First-principles data

Formula; Symmetry; System; Theory; Result
rhombohedral KNa₂Au₃P₂; R3̄m; neutral K_Au, supercell of 32 atoms; optB88-vdW; computed E_gap (HOMO-LUMO) 0.177 eV
La2IrPt3Ga4; C222; Zn substituting for Ga (site 2 of 3), 1 in 12; HISS; D(E) averaged from about 0.4 eV below to about 0.4 eV above EF 0.435 states/eV per atom